DFT results

1. a 6-layer stack of MoSe2 in AbA BcB AbA BcB AbA BcB stacking, sites lettered from the bottom, anions in capitals: optB86b-vdW (remark: not checked against measurements) in-plane lattice constant held at the single-layer value 3.291 Å, interlayer E$_{bind}$ (per interface) 24.97 meV/Å^2, dipole potential step (upper vacuum relative to lower vacuum) -52.5 mV, P_2D (out of plane, positive upward) -0.465 pC/m
2. a 4-layer stack of H-MoTe2 in AbA CaC AbA BaB stacking, sites lettered from the bottom, anions in capitals: rev-vdW-DF2 (remark: not checked against measurements) in-plane lattice constant held at the single-layer value 3.523 Å, interlayer E$_{bind}$ (per interface) 23.20 meV/Å^2, dipole potential step (upper vacuum relative to lower vacuum) -0.3 mV, P_2D (out of plane, positive upward) -0.003 pC/m
3. antiparallel SnS$_{2}$ bilayer undergoing an interlayer translation from the AbC AcB to the AbC BaC registry, at 8 GPa vertical pressure, sites listed from the bottom up, capitals for anions: r2SCAN+rVV10 (remark: not checked against measurements) in-plane lattice constant held at the single-layer value 3.655 Å, change in the electrostatic potential jump, upper minus lower vacuum -156.9 mV, switchable vertical polarization in 2D (half the absolute difference in areal dipole density between the two states) 0.695 pC/m, E$_{barrier}$ for interlayer sliding 84.48 meV per unit cell, area-normalized sliding barrier 7.301 meV/Å^2, ideal interlayer shear strength 1718 MPa
4. a 5-layer stack of WS2 in AbA BcB CaC AcA CbC stacking, sites lettered from the bottom, anions in capitals: LDA (remark: not checked against measurements) in-plane lattice constant held at the single-layer value 3.131 Å, dipole potential step (upper vacuum relative to lower vacuum) -238.3 mV, P_2D (out of plane, positive upward) -2.110 pC/m
5. nanosheet of WSe$_{2}$ with 5 layers arranged as AbA BcB AbA BaB AcA, stacking sequence read from the bottom up, capital letters denote anions: r2SCAN+rVV10 in-plane lattice constant held at the single-layer value 3.303 Å
6. antiparallel bilayer of MoSe2 on WSe2 sliding from AbA BaB to AbA CbC stacking, registry given bottom first, anions in caps, strained to a shared lattice constant a: rev-vdW-DF2 (remark: not checked against measurements) unit-cell parameter 3.296 Å, change in the electrostatic potential jump, upper minus lower vacuum 0.8 mV, switchable vertical polarization in 2D (half the absolute difference in areal dipole density between the two states) 0.004 pC/m
7. 5-layer stack of BN in Ab Ca Ab Ca Ac stacking, stacking sequence read from the bottom up, capital letters denote anions: r2SCAN+rVV10 in-plane lattice constant held at the single-layer value 2.498 Å
8. AbA-CaC-AbA-stacked MoS$_{2}$/WS$_{2}$/WS$_{2}$ heterotrilayer (bottom layer first), registry given bottom first, anions in caps, strained to a shared lattice constant a: LDA (remark: not checked against measurements) unit-cell parameter 3.127 Å, dipole potential step (upper vacuum relative to lower vacuum) 45.0 mV, P_2D (out of plane, positive upward) 0.398 pC/m
9. 5-layer stack of MoS2 in AbA CaC BcB CaC AcA stacking, stacking sequence read from the bottom up, capital letters denote anions: r2SCAN+rVV10 in-plane lattice constant held at the single-layer value 3.171 Å
10. α-In$_{2}$Se$_{3}$-structured Ga$_{2}$S$_{3}$ single layer, ε$_{xx}$ = ε$_{yy}$ = +4%, geometry optimized from a polar structure, bottom metal CN = 4, top metal CN = 6: r2SCAN+rVV10 (remark: not checked against measurements) unit-cell parameter 3.737 Å, thickness between the outermost atomic planes 5.77 Å, height of the middle anion above the metals' mean 0.339 Å, P_2D (out of plane, positive upward) -12.96 pC/m, V(top vacuum) − V(bottom vacuum) -1.463 V, mean in-plane 2D stress (positive if tensile) 5.42 N/m
11. 5-layer stack of InSe in AbbA BccB AbbA BccB AbbA stacking, stacking sequence read from the bottom up, capital letters denote anions: LDA (remark: not checked against measurements) in-plane lattice constant held at the single-layer value 3.951 Å, dipole potential step (upper vacuum relative to lower vacuum) 0.0 mV, P_2D (out of plane, positive upward) 0.000 pC/m
12. 2L α-In$_{2}$Se$_{3}$ (tetrahedral sides outward, AbBcA/BaCcB → AbBcA/CbAaC sliding), at 8 GPa vertical pressure, sites listed from the bottom up, capitals for anions: r2SCAN+rVV10 (remark: not checked against measurements; a layer's own planes slip at some shifts, so it may keep its form only by symmetry; the stacking is a saddle in r2SCAN+rVV10 once the layers' own planes may shear) in-plane lattice constant held at the single-layer value 4.028 Å, change in the electrostatic potential jump, upper minus lower vacuum -127.7 mV, switchable vertical polarization in 2D (half the absolute difference in areal dipole density between the two states) 0.566 pC/m